Computed values

Task: estimate the HSE06-D3(BJ)//r²SCAN+rVV10 with a ωB97M-V cluster correction result for the reaction O-SiH2(NEt2)* + H → O-SiH2(NEtCHMe)* + H2 (hydrogen abstraction by a radical; following O-H* + SiH2(NEt2)2 → O-SiH2(NEt2)* + HNEt2; the grafted Si is bonded to one O of the surface) on (101)-oriented alpha-cristobalite SiO2 with a silanol number of 4.9 OH/nm2 (all single silanols) (slab area 1.63 nm² per cell) (remark: not checked against measurements).
Answer: activation barrier (from the adsorbed state) 0.12 eV, transition-state energy (relative to the separated reactants) 0.27 eV, reverse barrier (from the adsorbed products) 0.70 eV and overall barrier (largest rise from any state to a later one, desorption included) 0.27 eV